Computed values

We ran mBEEF on SrNiO2 [Cmcm] and found that its magnetic moment per atom is 0.50 μB/atom. We ran LDA on HgBiAsSe [R3m] and found that its calculated band gap is 0.00 eV. When MnHfF6 [Fm-3m] (spins parallel) is calculated with N12, the magnetic moment per atom is 0.62 μB/atom. We ran LDA on Mg2FeO4 [Cmmm] (spins up-up-down) and found that its electronic DOS in a window of about ±0.4 eV centered on the Fermi energy is 0.489 states/eV per atom, its spin polarisation near the Fermi level is -32.50 % and its max. atomic spin moment ms is 1.629 μ_B. When CsKBa2Sb2 [P-6m2] is calculated with r2SCAN, the formation energy per atom is -1.00 eV per atom. We ran PBEsol on TiGe2 [Pnma] (on the lattice of WGe2) (remark: doubtful: a control may not isolate what it is meant to, or may not be quite as described) and found that its R(589 nm) is 53.23 %, its index of refraction n for 589 nm light is 3.729, its extinction coefficient κ (λ = 589 nm) is 3.087, its index of refraction n for 193 nm light is 1.283 and its extinction coefficient κ (λ = 193 nm) is 3.053. When SiC [P-4m2] (-0.5% biaxial strain in the (001) plane) is calculated with MEAM (force field), the E(ε) − E(0) is 0.896 meV atom⁻¹ and the mean in-plane stress (negative in compression) is -2.865 GPa. We ran ωB97X on C14N2H6SeS [P1] and found that its calculated minimum direct band gap is 6.860 eV. When InAl4P4As [Imm2] is calculated with r2SCAN (remark: doubtful), the CBM effective mass is 0.38 m_0. When TaNi7 [Fm-3m] (-1.5% uniaxial strain along [110]) is calculated with EAM (force field), the volume is 11.4 A^3/atom. We ran HSE06 on Cs2Mg2Zn6As3P3 [C2] (C2 order with 73% unlike pairs) and found that its volume is 23.5 A^3/atom. When C7H5NO5 [P-1] (-1.5% biaxial strain in the (001) plane) is calculated with N12, the hole conductivity effective mass (directional harmonic mean) is 2.861 m_0. We ran PET-MAD-S 1.6+D3(BJ) (machine-learned potential) on MgSe [R-3m] and found that its volume is 28.5 A^3/atom. We ran HSE06 on NaCaSb [F-43m] (remark: doubtful) and found that its hole conductivity effective mass (directional harmonic mean) is 1.512 m_0. We ran rVV10 on Mn4Co3Ni [I4/mmm] and found that its B0 is 183 GPa. When Mo3Ag4Cu [P2/m] is calculated with SevenNet-0 (machine-learned potential), the volume is 16.1 A^3/atom.